DFT results

Task: estimate the r2SCAN result for a (101) slab of PbGaO(BO3) (Pnma) (O-terminated, with B, Pb, 2 O, Pb and O beneath).
Answer: offset of occupied surface levels above the VB edge 1.70 eV and scalar surface stress ½ Tr f (positive if tensile) 0.5 N/m

Q: What does r2SCAN give for the (211) surface of cubic LaTiO3 (Pm-3m) (ending in half a plane of O over LaTiO)?
A: The electron work function is 3.00 eV.

Q: What does r2SCAN give for a (110) slab of CaO2 (calcium peroxide) (Pna21) (O-terminated, with O and CaO beneath, from the bulk band edges)?
A: The ionisation energy is 5.16 eV.

Task: estimate the r2SCAN result for a self-trapped hole in Be2Ge2AsP3 (C2) (remark: no self-trapped carrier was found).
Answer: trapping energy 0.00 eV

Task: estimate the HSE06 result for a Zn–Zn defect pair (ZnSn–ZnSn) in tetragonal rutile stannic oxide (remark: the host may rearrange around Zn_Sn–Zn_Sn(-1); the host may rearrange around Zn_Sn–Zn_Sn(-2)).
Answer: transition level ε(2-/1-) measured from the VBM 1.66 eV and transition level ε(2-/1-) measured down from the CBM 1.18 eV

Task: estimate the r²SCAN+rVV10 with HSE06 band edges result for F on the Se site (FSe) in silver beryllium tin selenide (Ag2BeSnSe4) (I-4).
Answer: transition level ε(0/1+) measured from the VBM 0.51 eV, transition level ε(0/1+) measured down from the CBM 0.92 eV, transition level ε(1-/0) measured from the VBM 0.56 eV and transition level ε(1-/0) measured down from the CBM 0.87 eV

Q: What does HSE06 give for migration of the Cr interstitial in zinc-blende ZnTe (+1 charge state, unpaired electrons: 5)?
A: The migration barrier for 3D diffusion is 0.36 eV.

Task: estimate the HSE06 result for Ba2Ca2BiSbS(112) (I4mm) (terminated by half a plane of Ca, with Ba and Bi beneath, from the bulk band edges).
Answer: ionisation energy 2.88 eV